Crystal	System	Theory	Remark	Result
regular Si-Si bond near the SiO₂/Si(001) interface	0.2 Å into the amorphous SiO2 from interface 2, total charge 0, reaction: Si-Si + NH3 → Si-NH2 + H-Si	hybrid DFT (HSE06)	one path at one site in one model; the bonds that change differ from those named; not checked against measurements	energy barrier from the initial state to the transition state 3.09 eV; activation energy of the reverse reaction 0.88 eV; reaction energy, ΔE 2.21 eV
V_O near the a-SiO₂/a-InGaZnO₄ interface	0.3 Å into the amorphous SiO2 from interface 1, total charge 0, reaction: the O vacancy + H2 → 2 H on its cations	DFT (r2SCAN)	one path at one site in one model; may include a change elsewhere in the stack; not checked against measurements	energy barrier from the initial state to the transition state 1.29 eV; activation energy of the reverse reaction 2.19 eV; reaction energy, ΔE -0.90 eV
V_O near the a-HfO₂/a-InGaZn₄O₇ interface	1.0 Å into the amorphous HfO2 from interface 1, total charge +1, reaction: H in the O vacancy → the vacancy + H on a nearby anion	hybrid DFT (HSE06)	one path at one site in one model; not checked against measurements	energy barrier from the initial state to the transition state 1.28 eV; activation energy of the reverse reaction 0.08 eV; reaction energy, ΔE 1.20 eV
an N dangling bond (backed by two Si and one Ga) near the interface of Si3N4 on the polar faces of Al0.25Ga0.75N	1.4 Å into the amorphous Si3N4 from interface 1, the metal face, (0001), of Al0.25Ga0.75N against Si3N4, total charge +1, reaction: N-H + H on an anion → bare N + H2	HISS	one path at one site in one model; a lower spin state wasn't relaxed; not checked against measurements	energy barrier from the initial state to the transition state 5.53 eV; activation energy of the reverse reaction 0.16 eV; reaction energy, ΔE 5.37 eV
O3≡Ge• dangling bond near the GeO₂/Ge(001) interface	3.7 Å into the amorphous GeO2 from interface 2, total charge +1, reaction: Ge-H + H on an anion → bare Ge + H2	DFT (r2SCAN)	one path at one site in one model; not checked against measurements	energy barrier from the initial state to the transition state 1.37 eV
normally coordinated O atom near the a-Al₂O₃/bixbyite In₂O₃(001) interface	5.1 Å into the amorphous Al2O3 from interface 2, total charge +1, reaction: O-H → H on another O, sought towards the channel's middle	HISS	one path at one site in one model; the reactants have a lower arrangement; not checked against measurements	energy barrier from the initial state to the transition state 0.51 eV; reaction energy, ΔE 0.09 eV
three-Ga-backed N dangling-bond trap near Si₃N₄ on polar-face GaN	0.8 Å into the GaN from interface 2, the N face, (000-1), of GaN against Si3N4, total charge 0, reaction: N• + H2 → N-H + H	DFT (r2SCAN)	one path at one site in one model; the released atom ends up bonded, not free; the reactants have a lower arrangement; not checked against measurements	energy barrier from the initial state to the transition state 0.23 eV
•Si≡C3 defect near the SiO₂/4H-SiC(11-20) interface	0.8 Å into the 4H-SiC from interface 2, total charge 0, reaction: Si• + H2 → Si-H + H	DFT (r2SCAN)	one path at one site in one model; the H2 is bound to the site; the same calculation in HSE06 missed its lab check	energy barrier from the initial state to the transition state 0.10 eV; activation energy of the reverse reaction 0.06 eV; reaction energy, ΔE 0.04 eV
oxygen atom at a regular site near the amorphous Al₂O₃/amorphous InGa₃Zn₂O₈ interface	6.5 Å into the amorphous InGa3Zn2O8 from interface 2, total charge +1, reaction: O-H → H on another O, sought towards the channel's middle	hybrid DFT (HSE06)	one path at one site in one model; the reactants have a lower arrangement; not checked against measurements	energy barrier from the initial state to the transition state 0.21 eV; reaction energy, ΔE -0.19 eV
three-coordinated Si defect (2 × N, 1 × O neighbors) near the interface of Si(001) with Si₂N₂O	3.4 Å into the amorphous Si2N2O from interface 2, total charge 0, reaction: Si-F + H2O → Si-OH + HF	hybrid DFT (HSE06)	one path at one site in one model; not checked against measurements	energy barrier from the initial state to the transition state 1.53 eV
oxygen atom at a regular site near the amorphous Al₂O₃/amorphous InGaZn₄O₇ interface	3.0 Å into the amorphous Al2O3 from interface 2, total charge +1, reaction: O-H → H on another O, sought towards the channel's middle	hybrid DFT (HSE06)	one path at one site in one model; not checked against measurements	energy barrier from the initial state to the transition state 0.16 eV; activation energy of the reverse reaction 0.95 eV; reaction energy, ΔE -0.79 eV
oxygen atom at a regular site near the amorphous HfO₂/amorphous In₃GaZn₂O₈ interface	6.6 Å into the amorphous In3GaZn2O8 from interface 2, total charge +1, reaction: O-H → H on another O, sought towards the channel's middle	DFT (r2SCAN)	one path at one site in one model; may include a change elsewhere in the stack; not checked against measurements	energy barrier from the initial state to the transition state 1.48 eV; activation energy of the reverse reaction 1.48 eV; reaction energy, ΔE 0.00 eV
oxygen atom at a regular site near the amorphous Al₂O₃/amorphous InGaZnO₄ interface	0.6 Å into the amorphous Al2O3 from interface 1, total charge +1, reaction: O-H → H on another O, sought towards the channel's middle	HISS	one path at one site in one model; not checked against measurements	energy barrier from the initial state to the transition state 0.61 eV; activation energy of the reverse reaction 1.68 eV; reaction energy, ΔE -1.06 eV
V_O near the a-HfO₂/a-InGa₃Zn₂O₈ interface	6.3 Å into the amorphous InGa3Zn2O8 from interface 1, total charge +1, reaction: H in the O vacancy → the vacancy + H on a nearby anion	DFT (r2SCAN)	one path at one site in one model; not checked against measurements	energy barrier from the initial state to the transition state 1.07 eV
dangling bond of O3≡Si• type near the SiO₂/Si₀.₅Ge₀.₅(001) interface (Si₀.₅Ge₀.₅ strained to Si)	3.6 Å into the amorphous SiO2 from interface 2, total charge 0, reaction: Si• + HF → Si-F + H	HISS	one path at one site in one model; the released atom ends up bonded, not free; not checked against measurements	energy barrier from the initial state to the transition state 1.21 eV
an O vacancy near the interface of amorphous HfO2 on amorphous InGaZnO4	6.7 Å into the amorphous InGaZnO4 from interface 2, total charge +1, reaction: H in the O vacancy → the vacancy + H on a nearby anion	hybrid DFT (HSE06)	one path at one site in one model; not checked against measurements	energy barrier from the initial state to the transition state 1.54 eV; activation energy of the reverse reaction 0.91 eV; reaction energy, ΔE 0.63 eV
O vacancy near the interface in HfO₂/SiO₂/Si(001)	0.3 Å into the Si from interface 1, the upper (001) face of Si against SiO2, total charge 0, reaction: Si-Si + NH3 → Si-NH2 + H-Si	HISS	one path at one site in one model; not checked against measurements	energy barrier from the initial state to the transition state 4.09 eV; activation energy of the reverse reaction 1.53 eV; reaction energy, ΔE 2.56 eV
an O vacancy near the interface of amorphous HfO2 on amorphous SiO2	2.0 Å into the amorphous HfO2 from interface 1, total charge +1, reaction: H in the O vacancy → the vacancy + H on a nearby anion	HISS	one path at one site in one model; not checked against measurements	energy barrier from the initial state to the transition state 3.09 eV
threefold-coordinated Ga atom with one dangling bond and three N neighbours, near the interface between SiO₂ and the polar faces of Al₀.₂₅Ga₀.₇₅N	0.6 Å into the Al0.25Ga0.75N from interface 1, the metal face, (0001), of Al0.25Ga0.75N against SiO2, total charge 0, reaction: Ga• + HCl → Ga-Cl + H	DFT (r2SCAN)	one path at one site in one model; the released atom ends up bonded, not free; an end point may not be fully relaxed; may include a change elsewhere in the stack; more than one step, with one saddle converged; the path dips below its start; not checked against measurements	energy barrier from the initial state to the transition state 0.35 eV
single O vacancy near where Al₂O₃ meets the Ga-terminated (001) face of GaAs	0.1 Å into the amorphous Al2O3 from interface 1, the upper cation-terminated (001) face of GaAs against Al2O3, total charge +1, reaction: H in the O vacancy → the vacancy + H on a nearby anion	HISS	one path at one site in one model; not checked against measurements	energy barrier from the initial state to the transition state 1.64 eV
O vacancy near the interface of the (001) face of monoclinic ZrO₂ on amorphous SiO₂	0.2 Å into the monoclinic ZrO2 from interface 1, total charge +1, reaction: H in the O vacancy → the vacancy + H on a nearby anion	DFT (r2SCAN)	one path at one site in one model; a route with other bond changes is lower; not checked against measurements	energy barrier from the initial state to the transition state 2.44 eV; activation energy of the reverse reaction 0.61 eV
regular O atom near the interface of amorphous SiO2 on β-Ga2O3(-201)	1.2 Å into the β-Ga2O3 from interface 2, total charge +1, reaction: O-H → H on another O, sought towards the channel's middle	HISS	one path at one site in one model; not checked against measurements	energy barrier from the initial state to the transition state 0.94 eV; activation energy of the reverse reaction 1.24 eV; reaction energy, ΔE -0.30 eV
regular Al-O bond near the interface of Al2O3 on Al0.25Ga0.75N(0001)	1.6 Å into the amorphous Al2O3 from interface 1, the Ga face, (0001), of Al0.25Ga0.75N against Al2O3, total charge 0, reaction: among the atoms of Al-O + H2O, a step that breaks Ga-O, O-Al, O-Al, Al-O and O-H and forms Ga-O, Al-O, O-H, O-Al, Al-O, Al-O and Al-O	HISS	one path at one site in one model; a more direct path may be much lower; not checked against measurements	energy barrier from the initial state to the transition state 0.66 eV; activation energy of the reverse reaction 1.25 eV
SiO₂/Si₀.₇₅Ge₀.₂₅(110) strained to Si	Si dangling bond (backed by three Si, a centre of the Pb family) near the interface, 0.9 Å into the Si0.75Ge0.25 from interface 1, total charge +1, reaction: Si-H + H on an anion → bare Si + H2	hybrid DFT (HSE06)	one path at one site in one model; this method missed its lab check	energy barrier from the initial state to the transition state 0.79 eV; activation energy of the reverse reaction 0.38 eV; reaction energy, ΔE 0.41 eV
Ga dangling bond backed by two As atoms and one O atom near the Al₂O₃ interface with the cation-terminated (001) face of In₀.₅Ga₀.₅As	0.5 Å into the In0.5Ga0.5As from interface 2, the lower cation-terminated (001) face of In0.5Ga0.5As against Al2O3, total charge 0, reaction: Ga-H → H in one of that atom's back bonds	HISS	one path at one site in one model; the bonds that change differ from those named; not checked against measurements	energy barrier from the initial state to the transition state 1.77 eV; activation energy of the reverse reaction 0.92 eV; reaction energy, ΔE 0.85 eV
Si dangling bond with two Si and one O back bonds near the Si(001)/HfO₂ interface	0.4 Å into the Si from interface 1, the upper (001) face of Si against HfO2, total charge 0, reaction: Si• + H2O → Si-OH + H	RPBE	one path at one site in one model; the released atom ends up bonded, not free; not checked against measurements	energy barrier from the initial state to the transition state 1.10 eV; activation energy of the reverse reaction 1.47 eV; reaction energy, ΔE -0.37 eV
Si(001)/Si₄O₅N₂ system	Si dangling bond (backed by three Si, a centre of the Pb family) near the interface, 0.9 Å into the Si from interface 1, total charge 0, reaction: Si• + HF → Si-F + H	LC-ωPBE	one path at one site in one model; a route with other bond changes is lower; the released atom ends up bonded, not free; an end point may not be fully relaxed; more than one step, with one saddle converged; the path dips below its start; not checked against measurements	energy barrier from the initial state to the transition state 1.15 eV
unsaturated bond on a Ga atom bonded to three N atoms, close to the interface of Al₂SiO₅ on GaN(0001)	0.9 Å into the GaN from interface 1, the Ga face, (0001), of GaN against Al2SiO5, total charge +1, reaction: Ga-H + H on an anion → bare Ga + H2	HISS	one path at one site in one model; the reactants have a lower arrangement; not checked against measurements	energy barrier from the initial state to the transition state 0.18 eV; reaction energy, ΔE -0.04 eV
unsaturated Si bond (backing atoms Ge, Ge, Si) in the vicinity of the boundary between HfO₂/SiO₂ and Si₀.₇₅Ge₀.₂₅(001) constrained to the Si in-plane lattice parameter	0.6 Å into the Si0.75Ge0.25 from interface 4, the lower (001) face of Si0.75Ge0.25 against SiO2, total charge 0, reaction: Si• + HCl → Si-Cl + H	hybrid DFT (HSE06)	one path at one site in one model; a route with other bond changes is lower; the released atom ends up bonded, not free; not checked against measurements	energy barrier from the initial state to the transition state 0.52 eV; activation energy of the reverse reaction 0.86 eV